Simulation summary

Task: estimate the HSE06 result for tetragonal NiRhAgCu₃ in I4/mmm, tetragonal.
Answer: magnetic moment per atom 0.13 μ_B/atom

Task: estimate the PBEsol result for the (110) surface of Cs2KIrF6 in Fm-3m (9.6 Å film).
Answer: E_vac − E_CBM 1.90 eV

Q: What does r2SCAN+SOC give for tetragonal SrPd₄Bi₂ in P4₂/mnm, tetragonal (remark: doubtful: it includes the strain energy of another functional's geometry)?
A: The ΔH_f is -0.44 eV/atom.

Q: What does r2SCAN give for Zn substituting for Ga (site 3 of 7) in Mg3Ga13 in Amm2 (1 in 26)?
A: The substitution energy E_sub is 0.03 eV.